First-principles data

Within HSE06 on r²SCAN geometries, a Zn atom (bonded to 4 O; 3.74 Å from the defect) at interstitial H (charge -1; as H on metal; nearest metals Zn at 1.6 Å, In at 1.9 Å, Zn at 2.7 Å, Zn at 3.0 Å and Zn at 3.1 Å) in amorphous In-Zn-O with In:Zn = 1:3 (remark: such values missed their lab check; a learned potential made the glass; usually not the lowest form at this charge) is found to have a quadrupole coupling C_Q of ⁶⁷Zn of -31.7 MHz.
A Zn atom (bonded to 4 O and 1 H; to 4 O without the defect; 2.23 Å from the defect) at an O vacancy holding one H (charge -1; as H on metal; the missing O was bonded to 2 Ga and 1 Zn; nearest metals Ga at 1.4 Å, Ga at 1.6 Å, Zn at 1.7 Å, Zn at 3.2 Å and Zn at 3.3 Å) in amorphous Ga-Zn-O with Ga:Zn = 1:5 was studied in r2SCAN (remark: such values missed their lab check; a learned potential made the glass; it may ionize in a larger cell; metals trap two of the electrons, and in HSE06 such forms are almost never as stable as charge +1), where its quadrupole coupling C_Q of ⁶⁷Zn equals 18.5 MHz and its field-gradient asymmetry η equals 0.28.
A Zn atom (bonded to 4 O; 3.36 Å from the defect) at an O vacancy holding one H (charge -1; as H on metal; the missing O was bonded to 4 Zn; nearest metals Zn at 1.7 Å, Zn at 1.8 Å, Zn at 1.9 Å, Zn at 2.1 Å and Zn at 3.2 Å) in amorphous In-Zn-O with In:Zn = 1:5 was studied in LAK on r²SCAN geometries (remark: such values missed their lab check; a learned potential made the glass; it may ionize in a larger cell; metals trap two of the electrons, and in HSE06 such forms are almost never as stable as charge +1), where its quadrupole coupling C_Q of ⁶⁷Zn equals 27.3 MHz.
Within r²SCAN with semicore states, a Zn atom (bonded to 4 O at 2.00 to 2.05 Å) in amorphous Ga-Zn oxide (Ga:Zn = 1:2) (defect-free, quenched sample 7) (remark: such values missed their lab check; a learned potential made the glass) is found to have a quadrupole coupling C_Q of ⁶⁷Zn of -19.8 MHz.
A Zn atom (bonded to 4 O at 1.93 to 1.99 Å) in amorphous In-Zn-O with In:Zn = 1:2 (defect-free, quenched sample 6) was studied in r²SCAN with semicore states (remark: such values missed their lab check; a learned potential made the glass), where its quadrupole coupling C_Q of ⁶⁷Zn equals 16.3 MHz.
A Zn atom (bonded to 4 O at 1.87 to 2.08 Å) in a-InGaZnO (In:Ga:Zn = 2:1:3) (defect-free, quenched sample 4) was studied in r²SCAN with semicore states (remark: such values missed their lab check; a learned potential made the glass; the sign means little, as η is near 1), where its quadrupole coupling C_Q of ⁶⁷Zn equals -27.8 MHz.